First-principles data

formula; symmetry; system; method; remark; result
K2CaSnS4; P2/m, no. 10; -; vdW-DF2; -; volume per atom 27.5 Å³/atom
FeB-type titanium monosilicide; Pnma, no. 62; -; PET-OMAD-S (machine-learned potential); -; B0 145 GPa
Al3InPAsSb2; Amm2; -; PBEsol+D3(BJ)-ATM; -; heat of formation -0.15 eV/atom
Sr3Ca2ZnN3Cl3; Cm, no. 8; -; mBEEF; doubtful; direction-averaged hole mass mh (harmonic mean) 1.789 m₀
SeO2 (selenium dioxide); Pmc2_1, no. 26; -; HSE06+D3; without LO-TO splitting; maximum zone-center phonon frequency (no LO-TO splitting) 961 cm-1
B2NP; R3m; +4.5% biaxial strain in the (10-10) plane; r2SCAN; -; "strain energy per atom 57.17 meV atom⁻¹; average in-plane stress (tensile positive) 21.45 GPa"
CaPr2S3; P-3m1, no. 164; -; r2SCAN; -; computed E_gap 0.00 eV
half-Heusler ZrIrSb; -; under biaxial strain of -1.2% in the (001) plane; PET-OMat-S+D3(BJ) (machine-learned potential); -; volume per atom 20.5 Å³/atom
CdPtSn2O6; Cmmm, no. 65; -; rev-vdW-DF2; -; DOS near EF (about ±0.2 eV) 0.080 states/eV per atom
Al2SSe2; Cc, no. 9; under biaxial strain of -2% in the (010) plane; PBEsol; -; "strain energy per atom 4.263 meV atom⁻¹; average in-plane stress (tensile positive) -1.493 GPa"
Rb2MoF4Br2; I4/mmm, no. 139; -; BEEF-vdW; -; volume per atom 25.7 Å³/atom
Na2CsNbO4; I-42m, no. 121; -3% (001) biaxial strain, out-of-plane dimension fixed; PBEsol; -; computed E_gap 4.02 eV